First-principles data

Q: What does PET-OMat-S (machine-learned potential) give for Al2 Fe3 Ge1 (P-3m1)?
A: The energy of formation is -0.27 eV per atom.

Q: What does AM05 give for Mg4 Se7 Te1 Zn4 (P3m1) (remark: doubtful: it includes the strain energy of another functional's geometry)?
A: The energy of formation is -0.85 eV per atom.

Q: What does DFT (PBEsol) give for magnesium acetylide (P4_2/mnm) (-1.5% equibiaxial strain in (100))?
A: The calculated smallest direct gap is 2.613 eV.

Task: estimate the DFT (r2SCAN) result for In2 O1 Sr6 (Fm-3m) (uniaxially strained by +0.5% along [111]).
Answer: volume 33.9 Å³ per atom